First-principles data

At the r²SCAN level, Ba3Zn6Si4TeO20 [#12] shows a shear modulus G of 46 GPa and a Young modulus of 121 GPa. According to r²SCAN, Ta8Sn [#148] has a shear modulus G of 57 GPa and a Young modulus of 155 GPa. According to r²SCAN, C14 Laves phase ZrRu2 (no spin) has a shear modulus G of 67.4 GPa and a Young modulus of 185 GPa. At the r2SCAN+rVV10 level, Hg4SiS6 [#9] shows a shear modulus G of 18 GPa and a Young modulus of 48 GPa.